First-principles data

| Compound | Functional | Remark | ΔEf [CH4(g)/H2(g) reference] [eV] |
|---|---|---|---|
| cyclo-CH2CH2CH2CHCH2CH2CHCH adsorbed on the Al/Ir-terminated IrAl(110) surface | RPBE//rev-vdW-DF2 | the same calculation in rev-vdW-DF2 missed its lab check | 9.13 |